Calculated properties

Calculations on a shorted FeCAP made of (111)-oriented Pca21 HfO₂ and Ru(0001) electrodes (6 cation planes thick, hcp Ru strained to fit the film, abrupt single-domain model, polarization counted from cubic fluorite, polarized from bottom to top, with one O vacancy just above cation plane 4 from the bottom (by its place in the cubic fluorite), on a site that is threefold in the bulk, one per 45 Å², neutral cell) with r2SCAN+rVV10 (remark: not checked against measurements; the defect may be spread over several sites; includes a change in the film far from the defect) yield an uncorrected vacancy formation energy referenced to O₂ at 0 K of 6.65 eV.
Calculations on a shorted capacitor of polar (Pca21) Hf0.5Zr0.5O2 (111) between Ir(111) electrodes (6 cation planes thick, ordered alloy, fcc Ir strained to fit the film, abrupt single-domain model, polarization counted from cubic fluorite, polarized from bottom to top, with one O vacancy just above cation plane 4 from the bottom (by its place in the cubic fluorite), on a site that is threefold in the bulk, one per 45 Å², neutral cell) with PBEsol with a finer k-mesh on r2SCAN+rVV10 geometries (remark: not checked against measurements; includes a local reversal of the film's polarization; the defect may be spread over several sites; includes a change in the film far from the defect; includes a slide or shear of the stack) yield an uncorrected vacancy formation energy referenced to O₂ at 0 K of 3.74 eV.